{"compound": "AgPb₄O₄Cl (110)", "space_group": "P4/n", "system": "outermost layer Pb, subsurface O", "method": "r2SCAN+rVV10", "outward relaxation of surface Pb atoms relative to the slab center [Å]": -0.32}
{"compound": "Cr₂N (0001)", "space_group": "P3̄1m", "system": "outermost layer half a layer of N, subsurface Cr", "method": "r2SCAN", "outward relaxation of surface N atoms relative to the slab center [Å]": -0.23}
{"compound": "wurtzite ZnO", "system": "complex of an interstitial lithium atom and sulfur substituting for oxygen", "method": "r2SCAN", "binding energy of the complex for (S_O-Liᵢ)[+] from S_O[0] + Liᵢ[+] (isolated defects minus complex) [eV]": 0.13}
{"compound": "α-CaF₂", "system": "complex of oxygen substituting for fluorine and oxygen substituting for fluorine", "method": "r2SCAN", "remark": "the host may rearrange around O_F(+1)", "binding energy of the complex for (O_F-O_F)[2+] from O_F[+] + O_F[+] (isolated defects minus complex) [eV]": 3.97, "binding energy of the complex for (O_F-O_F)[+] from O_F[0] + O_F[+] (isolated defects minus complex) [eV]": 3.68}
{"compound": "ScRuPdGa (100)", "space_group": "F4̄3m", "system": "outermost layer RuPd, subsurface ScGa", "method": "r2SCAN", "WF [eV]": 4.11}
{"compound": "Cu2CdGeTe2Se2", "space_group": "C2", "system": "Se on Te's site, in the growth that favours it most", "method": "r2SCAN+rVV10 with HSE06 band edges", "formation energy at the VBM for charge state 0 [eV]": 0.01}
{"compound": "HfBe (001)", "space_group": "Cmcm", "system": "outermost layer HfBe, subsurface HfBe", "method": "r2SCAN", "directionally averaged tensile surface stress [N/m]": 2.6}
{"compound": "Ho2Pd2In", "space_group": "P4/mbm", "system": "(110) surface, ending in half a plane of In over Ho", "method": "r2SCAN", "WF [eV]": 3.88}